Compound & Space group & System & Method & Remark & Result \\
\hline
Ru–ring bond cleavage in adsorbed Ru(cyclo[CCHCHCHCH]) on Ru(0001), giving Ru* and cyclo[CCHCHCHCH]* & - & - & optB88-vdW//rev-vdW-DF2 & this method puts whole depositions too far uphill & Δ_rE for separately adsorbed species 0.44 eV \\
clean Mo(110) versus β-Si3N4(0001) with surface densities of 6.0 nm⁻² OH and 6.0 nm⁻² NH & - & initial uptake of MoCl5 after the inhibitor ethanol (100 Pa; a layer with a one-molecule gap in each cell wherever it stays), p_precursor = 10 Pa & transition-state theory on r²SCAN+rVV10 (no better than guessing on published processes) & this method missed its lab check on sticking probabilities; first steps on ideal surfaces, not a film's selectivity; the slab has a lower form; this approach missed its lab check on selectivity; uptake on Mo(110) is rough; uptake on hydroxylated Si3N4 may be too high & log10 of the uptake rate on Mo(110) over that on hydroxylated Si3N4 at 400 °C 4.8; log10 of the uptake rate on Mo(110) over that on hydroxylated Si3N4 at 550 °C 4.7 \\
initially bare α-Al2O3(0001), after replacing 0.7 O per nm² by 2 Br each & - & 1.37 nm² cell & rev-vdW-DF2//r²SCAN+rVV10 & - & ΔV_vac relative to the unmodified surface, referenced to the bulk-like potential in the slab interior 1.21 eV \\
gaseous La(iPrCp)2 & - & name: bis(isopropylcyclopentadienyl)lanthanum & r²SCAN-D4//ωB97X-D3(BJ) & not checked against measurements; a ground state's spin is unsure & EA_adiab 0.50 eV; vertical detachment energy of the anion 0.48 eV \\
methylated amorphous SiO2 (a model of SiOCH), with 2.8 Si-CH3 and 1.4 OH per nm² & - & aniline adsorbed, 1.45 nm² cell & optB88-vdW//r²SCAN+rVV10 & not checked against measurements; one patch of a glass that a learned potential made; the slab may have a lower form & adsorption energy for molecular (undissociated) adsorption, negative if favourable -1.13 eV \\
dissociative electron ionisation of an isolated MgClI molecule giving neutral MgI, Cl⁺ and 2 outgoing electrons & - & - & B2GP-PLYP-D3(BJ)//ωB97X-D3(BJ) & not checked against measurements & thermochemical onset at 0 K 17.50 eV \\
gas-phase reaction Ge(OtBu)2 → Ge(OtBu) + OtBu & - & - & a collision-limit estimate on r²SCAN-D4//PBE0-D3(BJ) & not checked against measurements & upper-bound log10 k(p→∞) at 200 °C, with k in s⁻¹ -20.7; upper-bound log10 k(p→∞) at 300 °C, with k in s⁻¹ -13.6; upper-bound log10 k(p→∞) at 400 °C, with k in s⁻¹ -8.6 \\
amorphous In-Ga oxide (In:Ga = 1:5) & - & In atom (neighbours O at 2.10, 2.14, 2.16, 2.16, 2.17 and 2.34 Å; nearest metal Ga at 2.95 Å; 4.62 Å from the defect) at an O vacancy (charge +1; the missing O was bonded to 3 Ga; nearest metals Ga at 1.5 Å, Ga at 2.4 Å, Ga at 2.7 Å, Ga at 2.8 Å and Ga at 3.1 Å) & LAK on r²SCAN geometries & not checked against measurements; a learned potential made the glass; it may ionize in a larger cell; the isotropic part lacks core polarization; this form is never the stable one in HSE06 & isotropic hyperfine interaction with the indium-115 nucleus 295 MHz; weakest principal hyperfine coupling to the indium-115 nucleus 289 MHz; middle eigenvalue of the In-115 hyperfine matrix (ordered by magnitude) 290 MHz; A_max(¹¹⁵In) (hyperfine principal value of largest magnitude) 305 MHz \\
H-covered Si(001)-2×1 with rebonded SB steps & - & reaction H* + H* → H2(g) (recombinative desorption) at the two atoms of the upper terrace's last dimer (Ge-H and Ge-H), 4.73 nm² cell & r²SCAN+rVV10 & - & TS distance between the two H atoms that become bonded 0.93 Å; TS bond length of the shorter of the two Ge–H bonds that are cleaved 1.83 Å; TS bond length of the longer of the two Ge–H bonds that are cleaved 2.01 Å; lower bound on the imaginary frequency of the transition state 757 1/cm \\
a single Cu adatom on Mo(110) with Ru in a quarter of its top layer & - & - & r²SCAN+rVV10 & the added element's arrangement is assumed & nearest Ru neighbor distance at the minimum-energy binding site 2.45 Å; height h at the preferred adsorption site, above the top atom of the clean surface 1.75 Å; Bader partial charge at the energetically preferred site -0.21 e; absolute value of the Hirshfeld-projected spin moment on the adatom, most stable site 0.00 μ_B \\
gas-phase ligand exchange between TiI4 and Al(N(CH3)2)3 to form Ti(N(CH3)2)I3 and Al(N(CH3)2)2I & - & - & ωB97X-D3(BJ) & - & transition-state entropy at 298 K and 1 bar (relative to the separated reactants, singlet path) -179.3 J/(mol K); zero-point contribution to the transition-state enthalpy (relative to the separated reactants, singlet path) 2.0 kJ/mol \\
w-Al0.67Sc0.33N with Mg at 12.5% of the metal sites and charge-balancing vacancies at 4.17% of the N sites & - & zero stress, one Al26Sc16Mg6N46 special quasirandom structure (SQS), single-domain & GGA-PBEsol & not checked against measurements & stiffness tensor element c11 247 GPa; stiffness tensor element c12 132 GPa; stiffness tensor element c13 116 GPa; stiffness tensor element c33 129 GPa; stiffness tensor element c44 91 GPa \\
Al(CH3)2Cl adsorbed on the Al/Rh termination of RhAl(110) & - & - & rev-vdW-DF2 & - & minimum bond length from adsorbed-species aluminum to surface rhodium 2.52 Å; minimum Al(ads)-Al(surf) bond distance 2.84 Å; minimum bond length from adsorbed-species carbon to surface rhodium 2.25 Å; minimum bond length from adsorbed-species chlorine to surface aluminum 2.50 Å; longest intra-adsorbate Al-C bond length 2.31 Å; d(Al–Cl) in the adsorbate 2.32 Å \\
H-covered TiN(100) at a coverage of 1.4 H atoms/nm², starting from the clean surface & - & 0.71 nm² surface cell & RPBE//r²SCAN+rVV10 & - & work function Φ 3.49 eV; change in surface work function compared with the surface before modification 0.85 eV \\
gaseous SiH2Br & - & name: bromosilyl radical & binary-encounter-Bethe (BEB) theory on Hartree-Fock orbitals with an ωB97M-V threshold & not checked against measurements & maximum total electron-impact ionization cross section 8.21 Å²; electron energy at the peak of the ionisation cross section 59 eV \\
adsorbate-free Si(001)-(2x1) & - & band of the symmetric Ge-H stretch of GeH2 bonded to Ge (one mode per cell) at the reacting site after the step Ge2H6(g) → Ge2H5* + H* (at neighbouring atoms of two dimers in one row (bare Si and bare Si)), cell area 2.4 nm² & rev-vdW-DF2 & the product may have lower forms & harmonic frequency 2052 1/cm \\
bare, unpassivated (-111) surface of the monoclinic polymorph of ZrO2 & - & N atom (bonded to 2 C and Hf) of intact adsorbed HfCp(NMe2)3, adsorbed at an areal density of 0.75/nm² & r²SCAN ΔSCF on r²SCAN+rVV10 geometries & not checked against measurements & BE(N 1s) − BE(N 1s of N bound to 2 C and one Hf in gas-phase HfCp(NMe2)3) -0.48 eV; initial-state contribution to the N 1s core-level shift relative to N bonded to 2 C and Hf in gas-phase HfCp(NMe2)3 0.63 eV; final-state component of the N 1s CLS vs N bonded to 2 C and Hf in HfCp(NMe2)3(g) -1.11 eV \\
amorphous InGaZnO4 & - & Ga atom (bonded to 4 O; 3.50 Å from the defect) at interstitial H (charge -1; as H on metal; nearest metals Zn at 1.6 Å, Zn at 1.8 Å, Ga at 2.6 Å, Zn at 2.7 Å and In at 3.2 Å) & HSE06 on r²SCAN geometries & such values missed their lab check; a learned potential made the glass; usually not the lowest form at this charge; the sign means little, as η is near 1 & ⁷¹Ga C_Q -18.0 MHz \\
clean (110) surface of RuAl & - & N atom (in N2; bonded to N) of reacted N2O (split into N2 (on Ru) and O (on Al and Ru)), adsorbed at an areal density of 1.00/nm² & PBEsol ΔSCF on r²SCAN+rVV10 geometries & its lab check passed, but had no case like this; other products may be lower & binding energy E_b of the nitrogen 1s level with respect to the Fermi energy after calibration to one experimental line 398.61 eV \\
the gas-phase oxidative addition RhCp + CH4 → RhH(CH3)Cp & - & - & ωB97X-D3(BJ) & - & C–H distance in the product (broken bond) 2.32 Å; Mayer bond order of the broken C-H bond in the product 0.07; distance between the newly bonded Rh and C atoms in the product 2.02 Å; Mayer bond index for the Rh-C bond formed in the product 0.97; distance between the newly bonded Rh and H atoms in the product 1.55 Å; Mayer bond index for the Rh-H bond formed in the product 0.87 \\
Si dangling bond with two Si and one O back bonds near the interface of Si(001) with a HfO2/SiO2 stack & - & 0.6 Å into the Si from interface 1, the upper (001) face of Si against SiO2, total charge -1, reaction: Si-H + H in a bond of the channel → bare Si + H2 & HSE06 & one path at one site in one model; the bonds that change differ from those named; an end point may not be fully relaxed; this method missed its lab check & energy of the initial state relative to the neutral dangling bond alone, H2 in the gas and an electron at the conduction edge of Si 1.05 eV; energy of the final state relative to the neutral dangling bond alone, H2 in the gas and an electron at the conduction edge of Si -0.01 eV \\
SiCl2OC(CH3)(CHC(CH3)(O)) adsorbed on Ni/Si-terminated NiSi(010) (axes b < a < c) & - & - & rev-vdW-DF2 & - & minimum bond length from adsorbed-species carbon to surface silicon 2.03 Å; minimum bond length from adsorbed-species oxygen to surface silicon 1.68 Å; minimum bond length from adsorbed-species carbon to surface nickel 2.27 Å; minimum Si(ads)-Si(surf) bond distance 2.32 Å; maximum C-C bond length within the adsorbate 1.53 Å; longest intra-adsorbate C-O bond length 1.44 Å \\
Cl-covered Ge(110) & - & reaction SiCl2(g) + Cl* → SiCl3* (insertion in a surface bond) at a surface Ge atom, 1.36 nm² cell & r²SCAN+rVV10 & includes the strain of a crowded layer & transition-state interatomic distance of the Si–Ge bond made in the reaction 2.77 Å; transition-state interatomic distance of the Si–Cl bond made in the reaction 2.51 Å; d(Ge–Cl) at the TS (bond cleaved) 2.24 Å; lower bound on the imaginary frequency of the transition state 53 1/cm \\
amorphous In-Ga-Zn oxide (In:Ga:Zn = 4:2:3) & - & In atom (bonded to 5 O at 2.05 to 2.24 Å), defect-free, quenched sample 3 & r²SCAN with semicore states & such values missed their lab check, which had only other elements; a learned potential made the glass & nuclear quadrupole interaction constant C_Q(¹¹⁵In) 251 MHz \\
[Zn(CH5N)(H2O)5]2+ (solvent: water) & - & octahedral, singlet, ligand bound by 1 amine N; ligand, in any protonation state: methylamine & ωB97M-V/SMD//B3LYP-D4 with no outer waters & - & IAO-derived charge on the zinc atom 1.56 e; intrinsic atomic orbital charge on the methylamine ligand 0.12 e; average IAO charge per water ligand 0.06 e; max q_IAO(H) 0.433 e \\
gas-phase dissociative electron attachment e⁻ + Sr(C5Me5) → Sr + C5Me5⁻ & - & - & B2GP-PLYP-D3(BJ)//ωB97X-D3(BJ) & not checked against measurements & thermochemical onset at 0 K 1.40 eV \\
amorphous mixed oxide of indium, gallium and zinc in the atomic proportions 2:1:3 & - & O atom (bonded to 2 In, 1 Ga and 1 Zn; 3.10 Å from the defect) at an O vacancy holding one H (charge +1; as H on metal; the missing O was bonded to 2 In, 1 Ga and 1 Zn; nearest metals In at 2.1 Å, In at 2.3 Å, Ga at 2.3 Å, Zn at 3.0 Å and Zn at 3.4 Å) & LAK on r²SCAN geometries & such values missed their lab check; a learned potential made the glass & C_Q(¹⁷O) -1.50 MHz \\
InP & F-43m, cubic & fully relaxed (001)[110] shear deformation & r²SCAN & on a k-mesh that may miss the band edges & calculated E_g at 17.5% strain in shear 0.21 eV; calculated E_g at 21% strain in shear 0.00 eV; calculated E_g at 24.5% strain in shear 0.00 eV; calculated E_g at 28% strain in shear 0.00 eV; calculated E_g at 31.5% strain in shear 0.00 eV; calculated E_g at 35% strain in shear 0.00 eV \\
grain boundary diffusion of Cr along the Σ7 (321)[-111] symmetric tilt boundary in fcc Au & - & - & GGA-PBEsol & the same calculation in r2SCAN missed its lab check & solute segregation energy from the preferred site in bulk gold (negative for binding) -0.01 eV \\
4H-SiC & P63mc, hexagonal & tungsten incorporated on the silicon sublattice, Si_k site, net magnetic moment 1 μB when the charge is +1 and 2 μB when it is 0 & HSE06 & such energies were too low in their lab check & vertical PL energy, conduction band electron captured by the defect at q = +1 1.13 eV; E_opt (vertical), electron photoionization to the conduction band from charge 0 1.79 eV; E_em^vert (h⁺ capture, initial q = 0) 1.35 eV; vertical photoionization energy for hole emission from charge state +1 2.01 eV \\
vacant Si site near the boundary between HfO2 and a Si(001) substrate & - & 8.5 Å into the silicon beneath its HfO2-covered top (001) surface (interface 1), position bonded to 4 Si & HSE06 & one site in one model; this method missed its lab check; includes rebonding & defect level for the vertical transition from charge +1 to 0, measured from the silicon valence band edge 0.49 eV; E_relax after vertical transition (+1 → 0) 0.23 eV; defect level for the vertical transition from charge 0 to +1, measured from the silicon valence band edge -0.20 eV; E_relax after vertical transition (0 → +1) 0.46 eV; ΔQ (+1/0) 9.1 amu^½ Å \\
amorphous silicon oxycarbide with 9% C and no H (modelled as Si42C10O64) & - & reaction Si-O + H2 → Si-H + H-O of one molecule with one Si-O bond, at one 1.68 Å bond picked for a low product, with the attacked Si bonded to 3 O and 1 C, and the leaving O to 2 Si at an angle of 125° to the bond & PBE0-D3(BJ) on r²SCAN+rVV10 geometries & barely checked against measurements; the glass is a bond-switching model; probably about 0.2 eV too low, to judge by coupled cluster on molecules & energy of the activated complex relative to the free gas and the bare glass 1.38 eV; E_TS − E(lowest state of the molecule beside the bond) 1.53 eV \\